Simulation summary

Task: estimate the PET-OMAD-S (machine-learned potential) result for ordered Cs0.5Na0.5I (P4/mmm) (remark: doubtful: the cell and its end members may not have kept one structure).
Answer: mixing energy relative to NaI and CsI in the Fm-3m structure 101.3 meV/atom

Task: estimate the LDA result for ordered Cs0.25Na0.75I (Pm-3m) (remark: doubtful: the cell and its end members may not have kept one structure).
Answer: mixing energy relative to NaI and CsI in the Fm-3m structure 125.0 meV/atom